We ran PBE0-D4//rev-vdW-DF2 on solid Zn(C14H28N3OS)2 (C14H28N3OS has SMILES CC(C)N(C(=O)N=C([S-])N(C(C)C)C(C)C)C(C)C) (molecular crystal, space group P21, 2 formula units per primitive cell) (remark: the same calculation in rev-vdW-DF2 missed its lab check on differences between like compounds) and found that its static-lattice sublimation energy is 150.6 kJ mol⁻¹, its ΔH_subl at T = 298 K is 147.8 kJ mol⁻¹ and its ΔE_disp (D4 part of the static sublimation energy) is 181.8 kJ mol⁻¹. When solid C2H10BN (SMILES [BH3-][NH+](C)C) (molecular crystal, space group P21/c, 4 formula units per primitive cell) is calculated with rev-vdW-DF2 (remark: this method missed its lab check on differences between like compounds; this functional's sublimation energies depend on the pseudopotentials), the static-lattice sublimation energy is 83.6 kJ mol⁻¹, the ΔH_subl at T = 298 K is 78.2 kJ mol⁻¹, the static sublimation energy without molecular relaxation is 85.8 kJ mol⁻¹ and the energy of the gas-phase optimised molecule relative to the isolated molecule in its crystal conformation is -2.2 kJ mol⁻¹. When solid Hf(C12H14NO)2(NMe2)2 (C12H14NO has SMILES CC([O-])=CC(C)=Nc1ccc(C)cc1) (molecular crystal, space group P21/c, 4 formula units per primitive cell) is calculated with PBE0-D4//rev-vdW-DF2 (remark: the same calculation in rev-vdW-DF2 missed its lab check on differences between like compounds), the static-lattice sublimation energy is 139.7 kJ mol⁻¹, the molar enthalpy of sublimation at T = 298 K, taken as the electronic sublimation energy minus 2RT is 134.7 kJ mol⁻¹ and the ΔE_disp (D4 part of the static sublimation energy) is 170.4 kJ mol⁻¹. We ran rev-vdW-DF2 on W(C2H4)2(CO)4(s) (molecular crystal, space group Aea2, 2 formula units per primitive cell) (remark: this method missed its lab check on differences between like compounds; this functional's sublimation energies depend on the pseudopotentials) and found that its static-lattice sublimation energy is 78.3 kJ mol⁻¹, its ΔH_subl at T = 298 K is 72.7 kJ mol⁻¹, its static sublimation energy without molecular relaxation is 78.7 kJ mol⁻¹ and its energy of the gas-phase optimised molecule relative to the isolated molecule in its crystal conformation is -0.4 kJ mol⁻¹. When the sublimation Ga2(NEt2)2(tBu)2H2(s) → Ga2(NEt2)2(tBu)2H2(g) (molecular crystal, space group P21/c, 2 formula units per primitive cell) is calculated with PBE0-D4//rev-vdW-DF2 (remark: the same calculation in rev-vdW-DF2 missed its lab check on differences between like compounds), the static-lattice sublimation energy is 101.7 kJ mol⁻¹, the molar enthalpy of sublimation at T = 298 K, taken as the electronic sublimation energy minus 2RT is 96.7 kJ mol⁻¹ and the ΔE_disp (D4 part of the static sublimation energy) is 115.9 kJ mol⁻¹. When solid Cu(C15H21N2)2 (C15H21N2 has SMILES CN=C(C=C(C)[N-]CC(C)C)c1ccccc1) (molecular crystal, space group C2/c, 2 formula units per primitive cell) is calculated with r2SCAN+rVV10//rev-vdW-DF2 (remark: the same calculation in rev-vdW-DF2 missed its lab check on differences between like compounds), the static-lattice sublimation energy is 186.3 kJ mol⁻¹ and the ΔH_subl at T = 298 K is 179.7 kJ mol⁻¹. We ran PBE0-D4//rev-vdW-DF2 on Ho(C5H5)3(s) (molecules joined by long bonds, space group P21/c, 8 formula units per primitive cell) (remark: the same calculation in rev-vdW-DF2 missed its lab check on differences between like compounds) and found that its static-lattice sublimation energy is 110.1 kJ mol⁻¹, its molar enthalpy of sublimation at T = 298 K, taken as the electronic sublimation energy minus 2RT is 105.2 kJ mol⁻¹ and its ΔE_disp (D4 part of the static sublimation energy) is 112.1 kJ mol⁻¹. We ran rev-vdW-DF2 on solid Ni(C12H28NP2Te)2 (C12H28NP2Te has SMILES CC(C)P(N=P([Te-])(C(C)C)C(C)C)C(C)C) (molecular crystal, space group P-1, 1 formula unit per primitive cell) (remark: this method missed its lab check on differences between like compounds; this functional's sublimation energies depend on the pseudopotentials) and found that its static-lattice sublimation energy is 201.6 kJ mol⁻¹, its ΔH_subl at T = 298 K is 198.2 kJ mol⁻¹, its static sublimation energy without molecular relaxation is 206.3 kJ mol⁻¹ and its energy of the gas-phase optimised molecule relative to the isolated molecule in its crystal conformation is -4.7 kJ mol⁻¹. We ran r2SCAN-D4//rev-vdW-DF2 on the sublimation Mn2(C8H19N2)2(NEt2)2(s) → Mn2(C8H19N2)2(NEt2)2(g) (C8H19N2 has SMILES CC[N-]C(C)(C)CN(C)C) (molecular crystal, space group P-1, 2 formula units per primitive cell) (remark: the same calculation in rev-vdW-DF2 missed its lab check on differences between like compounds; the crystal's bond lengths may be wrong, to judge by measurements) and found that its static-lattice sublimation energy is 140.8 kJ mol⁻¹, its molar enthalpy of sublimation at T = 298 K, taken as the electronic sublimation energy minus 2RT is 135.9 kJ mol⁻¹ and its ΔE_disp (D4 part of the static sublimation energy) is 101.1 kJ mol⁻¹. When HgCl2(s) (molecular crystal, space group Pnma, 4 formula units per primitive cell) is calculated with rev-vdW-DF2 (remark: this method missed its lab check on differences between like compounds; this functional's sublimation energies depend on the pseudopotentials), the static-lattice sublimation energy is 77.8 kJ mol⁻¹, the ΔH_subl at T = 298 K is 74.1 kJ mol⁻¹, the static sublimation energy without molecular relaxation is 80.8 kJ mol⁻¹ and the energy of the gas-phase optimised molecule relative to the isolated molecule in its crystal conformation is -3.1 kJ mol⁻¹. We ran r2SCAN-D4//rev-vdW-DF2 on solid Mo(C5H12N2S)2(CO)4 (C5H12N2S has SMILES CN(C)C(=S)N(C)C) (molecular crystal, space group P-1, 2 formula units per primitive cell) (remark: the same calculation in rev-vdW-DF2 missed its lab check on differences between like compounds) and found that its static-lattice sublimation energy is 164.5 kJ mol⁻¹, its molar enthalpy of sublimation at T = 298 K, taken as the electronic sublimation energy minus 2RT is 159.5 kJ mol⁻¹ and its ΔE_disp (D4 part of the static sublimation energy) is 83.7 kJ mol⁻¹. We ran rev-vdW-DF2 on the sublimation 1/3 Al3(OMe)3Cl6(s) → AlCCl2H3O(g) (molecular crystal, space group P21/c, 4 formula units per primitive cell) (remark: this method missed its lab check on differences between like compounds; this functional's sublimation energies depend on the pseudopotentials) and found that its static-lattice sublimation energy is 195.5 kJ mol⁻¹ and its ΔH_subl at T = 298 K is 189.1 kJ mol⁻¹. When the sublimation 1/3 Os3(CO)12(s) → OsC4O4(g) (molecular crystal, space group P21/c, 4 formula units per primitive cell) is calculated with r2SCAN+rVV10//rev-vdW-DF2 (remark: the same calculation in rev-vdW-DF2 missed its lab check on differences between like compounds), the static-lattice sublimation energy is 207.6 kJ mol⁻¹ and the ΔH_subl at T = 298 K is 201.4 kJ mol⁻¹. When the sublimation Al2(C7H8NO)2(Me)4(s) → Al2(C7H8NO)2(Me)4(g) (C7H8NO has SMILES CC([O-])c1ccccn1) (molecular crystal, space group P2/c, 2 formula units per primitive cell, hypothetical packing copied from the Ga analogue) is calculated with PBE0-D4//rev-vdW-DF2 (remark: the same calculation in rev-vdW-DF2 missed its lab check on differences between like compounds), the static-lattice sublimation energy is 145.8 kJ mol⁻¹, the molar enthalpy of sublimation at T = 298 K, taken as the electronic sublimation energy minus 2RT is 140.8 kJ mol⁻¹ and the ΔE_disp (D4 part of the static sublimation energy) is 151.5 kJ mol⁻¹. When solid Nd(C12H22NO2)3 (C12H22NO2 has SMILES CCC(C=C([O-])C(C)(C)C)=NCCOC) (molecular crystal, space group P-1, 2 formula units per primitive cell) is calculated with PBE0-D4//rev-vdW-DF2 (remark: the same calculation in rev-vdW-DF2 missed its lab check on differences between like compounds), the static-lattice sublimation energy is 148.1 kJ mol⁻¹, the molar enthalpy of sublimation at T = 298 K, taken as the electronic sublimation energy minus 2RT is 143.1 kJ mol⁻¹ and the ΔE_disp (D4 part of the static sublimation energy) is 186.1 kJ mol⁻¹. We ran PBE0-D4//rev-vdW-DF2 on solid Ga(C17H32N3)(Me)2 (C17H32N3 has SMILES CCN(CC)C(=NC1CCCCC1)[N-]C1CCCCC1) (molecular crystal, space group C2/c, 2 formula units per primitive cell, hypothetical packing copied from the Al analogue) (remark: the same calculation in rev-vdW-DF2 missed its lab check on differences between like compounds) and found that its static-lattice sublimation energy is 118.4 kJ mol⁻¹, its molar enthalpy of sublimation at T = 298 K, taken as the electronic sublimation energy minus 2RT is 113.5 kJ mol⁻¹ and its ΔE_disp (D4 part of the static sublimation energy) is 132.7 kJ mol⁻¹. We ran r2SCAN+rVV10//rev-vdW-DF2 on solid C12H28GeO4 (SMILES CC(C)[O][Ge]([O]C(C)C)([O]C(C)C)[O]C(C)C) (molecular crystal, space group I41/a, 2 formula units per primitive cell) (remark: the same calculation in rev-vdW-DF2 missed its lab check on differences between like compounds) and found that its static-lattice sublimation energy is 107.8 kJ mol⁻¹ and its ΔH_subl at T = 298 K is 103.6 kJ mol⁻¹. We ran PBE0-D4//rev-vdW-DF2 on the sublimation of HfCl4 (chain structure, space group P2/c, 2 formula units per primitive cell) (remark: the same calculation in rev-vdW-DF2 missed its lab check on differences between like compounds) and found that its static-lattice sublimation energy is 91.5 kJ mol⁻¹, its ΔH_subl at T = 298 K is 86.7 kJ mol⁻¹ and its ΔE_disp (D4 part of the static sublimation energy) is 64.9 kJ mol⁻¹. We ran PBE0-D4//rev-vdW-DF2 on solid Mo(C5H4tBu)2O (molecular crystal, space group C2/c, 2 formula units per primitive cell) (remark: the same calculation in rev-vdW-DF2 missed its lab check on differences between like compounds) and found that its static-lattice sublimation energy is 106.3 kJ mol⁻¹, its molar enthalpy of sublimation at T = 298 K, taken as the electronic sublimation energy minus 2RT is 101.4 kJ mol⁻¹ and its ΔE_disp (D4 part of the static sublimation energy) is 110.6 kJ mol⁻¹. We ran rev-vdW-DF2 on solid Zr(C9H13)(C5H5)Cl2 (C9H13 has SMILES CCCCc1ccc[cH-]1) (molecular crystal, space group Pna21, 4 formula units per primitive cell) (remark: this method missed its lab check on differences between like compounds; this functional's sublimation energies depend on the pseudopotentials) and found that its static-lattice sublimation energy is 129.9 kJ mol⁻¹, its molar enthalpy of sublimation at T = 298 K, taken as the electronic sublimation energy minus 2RT is 124.9 kJ mol⁻¹, its static sublimation energy without molecular relaxation is 136.5 kJ mol⁻¹ and its energy of the gas-phase optimised molecule relative to the isolated molecule in its crystal conformation is -6.6 kJ mol⁻¹. We ran r2SCAN-D4//rev-vdW-DF2 on the sublimation In2(C6H9F3NO)2(Me)4(s) → In2(C6H9F3NO)2(Me)4(g) (C6H9F3NO has SMILES CC(C)(C)N=C([O-])C(F)(F)F) (molecular crystal, space group P21/c, 2 formula units per primitive cell, hypothetical packing copied from the Al analogue, an ordered model of a disordered crystal) (remark: the same calculation in rev-vdW-DF2 missed its lab check on differences between like compounds) and found that its static-lattice sublimation energy is 112.2 kJ mol⁻¹, its molar enthalpy of sublimation at T = 298 K, taken as the electronic sublimation energy minus 2RT is 107.3 kJ mol⁻¹ and its ΔE_disp (D4 part of the static sublimation energy) is 79.1 kJ mol⁻¹. When the sublimation In2(CH2SiMe3)4(OiPr)2(s) → In2(CH2SiMe3)4(OiPr)2(g) (CH2SiMe3 has SMILES C[Si](C)(C)[CH2-]) (molecular crystal, space group P-1, 2 formula units per primitive cell) is calculated with rev-vdW-DF2 (remark: this method missed its lab check on differences between like compounds; this functional's sublimation energies depend on the pseudopotentials), the static-lattice sublimation energy is 163.6 kJ mol⁻¹, the molar enthalpy of sublimation at T = 298 K, taken as the electronic sublimation energy minus 2RT is 158.6 kJ mol⁻¹, the static sublimation energy without molecular relaxation is 168.3 kJ mol⁻¹ and the energy of the gas-phase optimised molecule relative to the isolated molecule in its crystal conformation is -4.7 kJ mol⁻¹. When the sublimation 1/2 Al2(C6H14NO)2(Me)4(s) → AlC8H20NO(g) (C6H14NO has SMILES CNCC(C)(C)C[O-]) (molecular crystal, space group P21/c, 2 formula units per primitive cell) is calculated with rev-vdW-DF2 (remark: this method missed its lab check on differences between like compounds; this functional's sublimation energies depend on the pseudopotentials), the static-lattice sublimation energy is 131.3 kJ mol⁻¹ and the molar enthalpy of sublimation at T = 298 K, taken as the electronic sublimation energy minus 2RT is 126.4 kJ mol⁻¹. We ran r2SCAN-D4//rev-vdW-DF2 on crystalline Ga(C4H11N)H3 (C4H11N SMILES: CC(C)(C)N) (molecular crystal, space group Pnma, 4 formula units per primitive cell) (remark: the same calculation in rev-vdW-DF2 missed its lab check on differences between like compounds) and found that its static-lattice sublimation energy is 79.9 kJ mol⁻¹, its molar enthalpy of sublimation at T = 298 K, taken as the electronic sublimation energy minus 2RT is 74.9 kJ mol⁻¹ and its ΔE_disp (D4 part of the static sublimation energy) is 32.9 kJ mol⁻¹. We ran PBE0-D4//rev-vdW-DF2 on the sublimation Nb4F20(s) → Nb4F20(g) (molecular crystal, space group C2/m, 1 formula unit per primitive cell) (remark: the same calculation in rev-vdW-DF2 missed its lab check on differences between like compounds) and found that its static-lattice sublimation energy is 98.5 kJ mol⁻¹, its ΔH_subl at T = 298 K is 93.9 kJ mol⁻¹ and its ΔE_disp (D4 part of the static sublimation energy) is 107.5 kJ mol⁻¹. When solid Gd(C8H17N2)3 (C8H17N2 has SMILES CC[N-]C(C)=NC(C)(C)C) (molecular crystal, space group P21/c, 4 formula units per primitive cell) is calculated with rev-vdW-DF2 (remark: this method missed its lab check on differences between like compounds; this functional's sublimation energies depend on the pseudopotentials), the static-lattice sublimation energy is 155.2 kJ mol⁻¹, the molar enthalpy of sublimation at T = 298 K, taken as the electronic sublimation energy minus 2RT is 150.2 kJ mol⁻¹, the static sublimation energy without molecular relaxation is 163.2 kJ mol⁻¹ and the energy of the gas-phase optimised molecule relative to the isolated molecule in its crystal conformation is -8.0 kJ mol⁻¹. We ran PBE0-D4//rev-vdW-DF2 on Al(NH3)Cl3(s) (molecular crystal, space group Pbca, 8 formula units per primitive cell) (remark: the same calculation in rev-vdW-DF2 missed its lab check on differences between like compounds) and found that its static-lattice sublimation energy is 111.5 kJ mol⁻¹, its ΔH_subl at T = 298 K is 107.0 kJ mol⁻¹ and its ΔE_disp (D4 part of the static sublimation energy) is 59.0 kJ mol⁻¹. When solid Ru(C5Me5)(CO)2Cl (molecular crystal, space group P21/c, 4 formula units per primitive cell) is calculated with rev-vdW-DF2 (remark: this method missed its lab check on differences between like compounds; this functional's sublimation energies depend on the pseudopotentials), the static-lattice sublimation energy is 116.8 kJ mol⁻¹, the molar enthalpy of sublimation at T = 298 K, taken as the electronic sublimation energy minus 2RT is 111.9 kJ mol⁻¹, the static sublimation energy without molecular relaxation is 121.1 kJ mol⁻¹ and the energy of the gas-phase optimised molecule relative to the isolated molecule in its crystal conformation is -4.2 kJ mol⁻¹. When the sublimation 1/2 Zn2(S2CNEt2)4(s) → ZnC10H20N2S4(g) (molecular crystal, space group P21/c, 2 formula units per primitive cell) is calculated with r2SCAN+rVV10//rev-vdW-DF2 (remark: the same calculation in rev-vdW-DF2 missed its lab check on differences between like compounds), the static-lattice sublimation energy is 162.9 kJ mol⁻¹ and the ΔH_subl at T = 298 K is 159.2 kJ mol⁻¹. We ran r2SCAN+rVV10//rev-vdW-DF2 on solid Al(iPr-guan)2H (molecular crystal, space group P21/c, 4 formula units per primitive cell) (remark: the same calculation in rev-vdW-DF2 missed its lab check on differences between like compounds) and found that its static-lattice sublimation energy is 141.7 kJ mol⁻¹ and its molar enthalpy of sublimation at T = 298 K, taken as the electronic sublimation energy minus 2RT is 136.8 kJ mol⁻¹. When solid Ga(C8H19N2)Cl2 (C8H19N2 has SMILES CN(C)CC[N-]C(C)(C)C) (molecular crystal, space group P21, 2 formula units per primitive cell, hypothetical packing copied from the Al analogue) is calculated with r2SCAN-D4//rev-vdW-DF2 (remark: the same calculation in rev-vdW-DF2 missed its lab check on differences between like compounds), the static-lattice sublimation energy is 109.5 kJ mol⁻¹, the molar enthalpy of sublimation at T = 298 K, taken as the electronic sublimation energy minus 2RT is 104.5 kJ mol⁻¹ and the ΔE_disp (D4 part of the static sublimation energy) is 55.8 kJ mol⁻¹. We ran r2SCAN+rVV10//rev-vdW-DF2 on solid Ni(tmeda)(acac)2 (molecular crystal, space group Pc, 2 formula units per primitive cell) (remark: the same calculation in rev-vdW-DF2 missed its lab check on differences between like compounds) and found that its static-lattice sublimation energy is 129.1 kJ mol⁻¹ and its molar enthalpy of sublimation at T = 298 K, taken as the electronic sublimation energy minus 2RT is 124.2 kJ mol⁻¹.